Computed values

Calculations on P4/nmm LaOF(101) on monolayer InSe with r2SCAN+rVV10 (remark: an idealized interface; this method failed its lab check) yield an inverse interface capacitance with frozen ions of 6.0 m²/F and an added equivalent oxide thickness with frozen ions of 2.1 Å.
With r2SCAN+rVV10, we obtain for P21/c HfO2(10-1) on Fm-3m Ir(100) (remark: an idealized interface; this method failed its lab check) an inverse interface capacitance with frozen ions of 0.2 m²/F and an added equivalent oxide thickness with frozen ions of 0.1 Å.
With r2SCAN+rVV10, we obtain for cubic La2O3(110) on fcc Pt(110) (remark: an idealized interface; this method failed its lab check) an inverse interface capacitance with frozen ions of -0.7 m²/F and an added equivalent oxide thickness with frozen ions of -0.2 Å.
Calculations on Fm-3m SrF2(111) on I4/mmm WSi2(110) with r2SCAN+rVV10 (remark: an idealized interface; this method failed its lab check) yield an inverse interface capacitance with frozen ions of 1.7 m²/F and an added equivalent oxide thickness with frozen ions of 0.6 Å.
With r2SCAN+rVV10, we obtain for P4/nmm LaOCl(001) on Fm-3m Ir(100) (remark: an idealized interface; this method failed its lab check) an inverse interface capacitance with frozen ions of -1.3 m²/F and an added equivalent oxide thickness with frozen ions of -0.4 Å.
Calculations on Fm-3m ZrO2(110) on Fm-3m Cu(110) with r2SCAN+rVV10 (remark: an idealized interface; this method failed its lab check) yield an inverse interface capacitance with frozen ions of -0.4 m²/F and an added equivalent oxide thickness with frozen ions of -0.2 Å.
Calculations on tetragonal LaOF(001) on cubic RuAl(100) with r2SCAN+rVV10 (remark: carriers leaked into the film; an idealized interface; this method failed its lab check) yield an inverse interface capacitance with frozen ions of -3.1 m²/F and an added equivalent oxide thickness with frozen ions of -1.1 Å.
With r2SCAN+rVV10, we obtain for ferroelectric orthorhombic HfO2(110) on fcc Au(110) (remark: an idealized interface; this method failed its lab check) an inverse interface capacitance with frozen ions of 1.6 m²/F and an added equivalent oxide thickness with frozen ions of 0.5 Å.
Calculations on hexagonal BN(0001) on fcc Pt(111) with r2SCAN+rVV10 (remark: an idealized interface; this method failed its lab check) yield an inverse interface capacitance with frozen ions of -0.2 m²/F and an added equivalent oxide thickness with frozen ions of -0.1 Å.
With r2SCAN+rVV10, we obtain for cubic C(111) on bcc Mo(111) (remark: an idealized interface; this method failed its lab check) an inverse interface capacitance with frozen ions of -5.1 m²/F and an added equivalent oxide thickness with frozen ions of -1.8 Å.
With r2SCAN+rVV10, we obtain for monoclinic Al2O3(100) on hexagonal WN(10-10) (remark: an idealized interface; this method failed its lab check) an inverse interface capacitance with frozen ions of 0.8 m²/F and an added equivalent oxide thickness with frozen ions of 0.3 Å.
Calculations on perovskite YScO3(001) on cubic FeCo(110) with r2SCAN+rVV10 (remark: an idealized interface; this method failed its lab check) yield an inverse interface capacitance with frozen ions of -0.2 m²/F and an added equivalent oxide thickness with frozen ions of -0.1 Å.
Calculations on orthorhombic ScAlN2(110) on α-Al(110) with r2SCAN+rVV10 (remark: carriers leaked into the film; an idealized interface; this method failed its lab check) yield an inverse interface capacitance with frozen ions of -0.6 m²/F and an added equivalent oxide thickness with frozen ions of -0.2 Å.
With r2SCAN+rVV10, we obtain for tetragonal LaOF(001) on fcc Au(100) (remark: an idealized interface; this method failed its lab check) an inverse interface capacitance with frozen ions of 1.7 m²/F and an added equivalent oxide thickness with frozen ions of 0.6 Å.
Calculations on zircon-type ZrSiO4(110) on cubic TiN(100) with r2SCAN+rVV10 (remark: an idealized interface; this method failed its lab check) yield an inverse interface capacitance with frozen ions of -2.1 m²/F and an added equivalent oxide thickness with frozen ions of -0.7 Å.
With r2SCAN+rVV10, we obtain for P21 HfZrO4(001) on I4/mmm WSi2(001) (remark: an idealized interface; this method failed its lab check) an inverse interface capacitance with frozen ions of 0.1 m²/F and an added equivalent oxide thickness with frozen ions of 0.0 Å.